First-principles data

self-standing TiO2(010) film of 8 cationic layers derived from the bulk brookite structure, bare slab, Miller indices for a 9.2 × 5.4 × 5.1 Å cell
functional: one-shot HSE06 on r2SCAN+rVV10 orbitals and geometries
remark: not checked against measurements; these methods wrongly put other TiO2 phases below rutile
E − E_bulk(rutile, P42/mnm): 123.5 meV per cation
total energy of the uncleaved crystal relative to that of bulk rutile (space group P42/mnm): -42.7 meV per cation